Calculated properties

Li2CsAs (No. 59) by the Wannier-Mott model (on r2SCAN's masses and permittivity) → Wannier exciton Bohr radius a_X 17.0 Å, exciton binding energy E_b (Wannier–Mott model) 0.077 eV